Calculated properties

At the optB88-vdW//r2SCAN+rVV10 level, the reaction Hf(NMe2)4 → C8H23HfN4* + H* (by C-H scission; Hf(NMe2)4 = tetrakis(dimethylamido)hafnium) at a full inhibitor layer of 3-hexyne (bound by hexyne → C6H9* + ½ H2; 3.3 per nm²) on pristine Mo(110) (1.54 nm² cell) (remark: not checked against measurements; a product has no bond to the surface, and might desorb) shows an E(adsorbed products) − E(separated reactants) of 0.02 eV.
According to rev-vdW-DF2, SiCl₃N(CH₃)₂* dissociation to N(CH₃)₂* and SiCl₃* on the silicon-terminated (021) surface of C49-phase TiSi₂ (a < c < b setting) (remark: not checked against measurements) has an energy of reaction with all species adsorbed separately of -0.79 eV.
At the r2SCAN+rVV10 level, the reaction O-H* + O-AlMeCl* → (O)2AlCl* + CH4 (later ligand exchange; following O-H* + AlMe2Cl → O-AlMeCl* + CH4; the grafted Al is bonded to one O and one OH of the surface) on a-SiO₂ with 4.1 OH/nm² (1.45 nm² cell) (remark: not checked against measurements; one patch of a glass that a learned potential made) shows a reaction energy ΔEr to the isolated products of 0.12 eV, a reaction energy to separated products at the most favourable site found of -0.27 eV, a reaction energy to the adsorbed products, before desorption of -0.20 eV and an E_des of the gaseous product of 0.32 eV.
At the optB88-vdW//rev-vdW-DF2 level, Al(CH₃)* dissociation into Al* and CH₃* on Ni(111) (remark: this method puts whole depositions too far uphill) shows an energy of reaction with all species adsorbed separately of 0.68 eV.